Computed values

## BN (#216), interstitial chlorine atom, q = +1, defect density 1×10²⁰ cm⁻³, without phonon-carrier scattering
PBEsol (partly with r2SCAN force constants) + T-matrix and Boltzmann transport results
remark: the same calculation in r2SCAN missed its lab check on dopants that give free carriers; the defect's scattering is probably a little low; from a small supercell, whose images affect the defect strongly; rough, as an atom is too loosely held to be harmonic; rough, as its distortion may be an artifact of one k-point
average rate of phonon scattering by defects at 3 THz: 33 ns⁻¹
average rate of phonon scattering by defects at 4 THz: 19 ns⁻¹
average rate of phonon scattering by defects at 6 THz: 20 ns⁻¹
average rate of phonon scattering by defects at 8 THz: 150 ns⁻¹
average rate of phonon scattering by defects at 12 THz: 200 ns⁻¹
average rate of phonon scattering by defects at 16 THz: 160 ns⁻¹